When ZrHfCB (space group #123) is calculated with r²SCAN, the C13 is 94.73 GPa, the C33 is 413.2 GPa, the C44 is 116.0 GPa, the ν_VRH is 0.233, the longitudinal wave velocity of the polycrystalline aggregate is 6.476 km s⁻¹ and the transverse sound velocity vt of the polycrystalline aggregate is 3.820 km s⁻¹.

When Cu2HOCl (space group #99) is calculated with MS1, the me* is 0.48 mₑ.